When LaCO (C2/m) is calculated with r2SCAN+rVV10, the ρ_calc is 5.43 g/cm^3, the energy above the lowest-energy combination of other phases is 49 meV per atom and the energy of cohesion is 7.08 eV atom⁻¹.
When Tl2AlSe2Br (Cccm) is calculated with r2SCAN+rVV10, the ρ_calc is 6.46 g/cm^3 and the energy of cohesion is 3.42 eV atom⁻¹.
When HgY2Se4 (P2/c, #13) is calculated with r2SCAN+rVV10, the ρ_calc is 5.61 g/cm^3 and the energy of cohesion is 4.50 eV atom⁻¹.
We ran DFT (r2SCAN) on Pd2ZrLu (P4/mmm, #123) and found that its ρ_calc is 10.23 g/cm^3, its energy above the lowest-energy combination of other phases is 63 meV per atom, its energy of cohesion is 5.31 eV atom⁻¹ and its DOS at the Fermi level is 0.81 per eV per atom.
When TlAsTeO6 (P312) is calculated with DFT (r2SCAN), the ρ_calc is 5.99 g/cm^3, the energy above the lowest-energy combination of other phases is -13 meV per atom and the energy of cohesion is 3.84 eV atom⁻¹.
We ran DFT (r2SCAN) on Ga5Te8 (P-42m, #111) and found that its ρ_calc is 5.29 g/cm^3, its energy above the lowest-energy combination of other phases is 34 meV per atom, its energy of cohesion is 2.84 eV atom⁻¹ and its DOS at the Fermi level is 0.33 per eV per atom.
We ran DFT (r2SCAN) on CuNa2KO2 (I4mm, #107) and found that its ρ_calc is 2.98 g/cm^3, its energy above the lowest-energy combination of other phases is 7 meV per atom and its energy of cohesion is 3.33 eV atom⁻¹.
We ran r2SCAN+D4 on alpha-HfNI and found that its ρ_calc is 7.32 g/cm^3 and its energy above the lowest-energy combination of other phases is -123 meV per atom.
We ran DFT (r2SCAN) on Mg4Ga3B6 (Pmmm) and found that its ρ_calc is 3.69 g/cm^3, its energy above the lowest-energy combination of other phases is 63 meV per atom, its energy of cohesion is 4.14 eV atom⁻¹ and its DOS at the Fermi level is 0.25 per eV per atom.
We ran DFT (PBEsol) on Ba2MgF6 (I4/mmm) and found that its ρ_calc is 5.21 g/cm^3.
We ran DFT (r2SCAN) on PtLaP (I4_1md, #109) and found that its ρ_calc is 9.52 g/cm^3, its energy above the lowest-energy combination of other phases is 5 meV per atom, its energy of cohesion is 5.88 eV atom⁻¹ and its DOS at the Fermi level is 0.42 per eV per atom.
When Ni2Y2O7 (Fd-3m, #227) is calculated with DFT (PBEsol), the ρ_calc is 5.79 g/cm^3.